Task: estimate the DFT-PBEsol result for iron monosilicide [P6₃/mmc] (started as wurtzite).
Answer: density 4.673 g/cm³, mean distance to the nearest neighbour 2.245 Å, lattice constant a 3.917 Å, lattice constant c 4.490 Å and shortest distance from Fe to another atom 2.245 Å
Measurements on FeSi (P213) find a density of 6.16 g/cm³ (X-ray).

Task: estimate the DFT-PBEsol result for Mn6In2CN [P4/mmm].
Answer: computed band gap 0.00 eV

Q: What does DFT-PBE give for ordered Ga₀.₈₇₅Al₀.₁₂₅P [P3m1] (remark: doubtful: it includes the strain energy of another functional's geometry)?
A: The formation energy is -0.46 eV per atom.

Task: estimate the PBEsol+D3(BJ) result for ordered GaSe₀.₇₅S₀.₂₅ [P3m1] (remark: doubtful: it includes the strain energy of another functional's geometry).
Answer: formation energy -0.56 eV per atom